{"compound": "NaPd3H2", "space_group": "Cmmm", "system": "r2SCAN structure, axes c < a < b", "method": "LAK + Boltzmann transport with a constant mean free path", "remark": "not checked against measurements", "orbital magnetoresistance with the field perpendicular to the current (three-axis average, field × mean free path = 100 T nm) [%]": 0.61, "orbital magnetoresistance with the field perpendicular to the current (three-axis average, field × mean free path = 1000 T nm) [%]": 24, "longitudinal orbital MR (three-axis average, field × mean free path = 100 T nm) [%]": 0.30, "longitudinal orbital MR (three-axis average, field × mean free path = 1000 T nm) [%]": 9.2}
{"compound": "C15 CaPd2", "system": "r2SCAN-relaxed structure", "method": "PBEsol + Boltzmann transport with a constant mean free path", "remark": "not checked against measurements", "orbital magnetoresistance with the field perpendicular to the current (three-axis average, field × mean free path = 100 T nm) [%]": 2.3, "orbital magnetoresistance with the field perpendicular to the current (three-axis average, field × mean free path = 1000 T nm) [%]": 68, "longitudinal orbital MR (three-axis average, field × mean free path = 100 T nm) [%]": 1.5, "longitudinal orbital MR (three-axis average, field × mean free path = 1000 T nm) [%]": 34}
{"compound": "BaGe (barium germanide)", "space_group": "Cmcm", "system": "structure optimized with r2SCAN, axes chosen so that b > a > c", "method": "PBEsol + Boltzmann transport with a constant mean free path", "remark": "not checked against measurements", "orbital magnetoresistance with the field perpendicular to the current (three-axis average, field × mean free path = 100 T nm) [%]": 2.1, "orbital magnetoresistance with the field perpendicular to the current (three-axis average, field × mean free path = 1000 T nm) [%]": 99, "longitudinal orbital MR (three-axis average, field × mean free path = 100 T nm) [%]": 0.31, "longitudinal orbital MR (three-axis average, field × mean free path = 1000 T nm) [%]": 5.3}
{"compound": "SrPd2Ge2", "space_group": "I4/mmm", "system": "r2SCAN structure", "method": "PBEsol + Boltzmann transport with a constant mean free path", "remark": "not checked against measurements", "orbital magnetoresistance with the field perpendicular to the current (three-axis average, field × mean free path = 100 T nm) [%]": 1.4, "orbital magnetoresistance with the field perpendicular to the current (three-axis average, field × mean free path = 1000 T nm) [%]": 36, "longitudinal orbital MR (three-axis average, field × mean free path = 100 T nm) [%]": 0.79, "longitudinal orbital MR (three-axis average, field × mean free path = 1000 T nm) [%]": 17}